{"formula": "amorphous InGaZnO4 (cooled at 270 K/ps)", "case": "O atom (bonded to 3 In and 1 Ga; 3.27 Å from the defect) at interstitial H (charge +1; as a hydroxyl; nearest metals Zn at 2.6 Å, Ga at 2.7 Å, In at 2.7 Å, Zn at 2.7 Å and Zn at 2.8 Å)", "xc": "HSE06 on r2SCAN geometries", "remark": "such values missed their lab check; a learned potential made the glass", "nuclear quadrupole coupling constant C_Q of ¹⁷O [MHz]": 2.40}